Simulation summary

## amorphous SiO2 with 4.1 OH/nm², reaction O-H* + Ru(cymene)(chd) → O-Ru(cymene)(chd·H)* (Ru(cymene)(chd) = (1,3-cyclohexadiene)(p-cymene)ruthenium) at a full inhibitor layer of acetic acid (bound by AcOH + OH* → C2H3O2* + H2O; 3.4 per nm²), less one molecule per cell,, 1.45 nm² cell
r²SCAN+rVV10 results
remark: an unconfirmed saddle; one patch of a glass that a learned potential made; the slab has a lower form
Bader charge of the reacting O atom at the transition state: -1.55 e
Bader charge of the reacting H atom at the transition state: 0.34 e
Bader charge of the reacting Ru atom at the transition state: 0.75 e
Bader charge of the reacting C atom at the transition state: -0.20 e

## amorphous Al2O3 with 7.2 OH/nm², reaction C2H5* + H2 → C2H6 + H* at a full inhibitor layer of iodoethane (bound by EtI + H* → C2H5* + HI; 4.5 per nm²), 1.11 nm² cell
r²SCAN+rVV10 results
remark: one patch of a glass that a learned potential made; the slab has a lower form
Bader charge of the reacting O atom at the transition state: -1.35 e
Bader charge of the reacting C atom at the transition state: 0.11 e